Calculated properties

ordered PbZr₀.₅Ti₀.₅O₃ (P4/mmm, tetragonal); DFT (PBE) (remark: doubtful); mean electron effective mass 0.78 electron masses
ordered W₀.₅Mo₀.₅Te₀.₅Se₁.₅ (P1, triclinic); GLLB-SC (remark: doubtful); mean electron effective mass 0.61 electron masses
GaB₂N₂P (P3m1, trigonal), at 5 GPa; DFT (PBEsol); mean electron effective mass 0.40 electron masses
SrNb₂O₆ (P4/mmm, tetragonal), +2.25% biaxial strain in the (001) plane, other dimensions held; DFT (r2SCAN) (remark: doubtful); mean electron effective mass 0.44 electron masses
YGa₂AlN₄ (I-4m2, tetragonal); DFT (PBE); mean electron effective mass 0.24 electron masses
CdScS2Cl (P2/m); DFT (r2SCAN); mean electron effective mass 0.70 electron masses
ordered W₀.₇₅Mo₀.₂₅Se₁.₂₅Te₀.₇₅ (P3m1, trigonal); rev-vdW-DF2; mean electron effective mass 0.48 electron masses
YTaBr₇Cl (P1, triclinic), -2.4% biaxial strain in the (100) plane; optB88-vdW (remark: doubtful); mean electron effective mass 1.95 electron masses
ordered Mg₀.₅Cd₀.₅Te (R3m, rhombohedral), -1% biaxial strain in the (0001) plane; GLLB-SC; mean electron effective mass 0.15 electron masses
ordered PbSe₀.₅Te₀.₅ (Pm, monoclinic), -1.5% biaxial strain in the (010) plane; DFT (r2SCAN); mean electron effective mass 0.18 electron masses
SrO₂ (I4/mmm, tetragonal), on the lattice of BaO2; DFT (r2SCAN) (remark: doubtful); mean electron effective mass 0.84 electron masses
NaLaTi2O6 (I-42m), +4.5% shear strain between [110] and [001]; DFT (PBEsol); mean electron effective mass 0.77 electron masses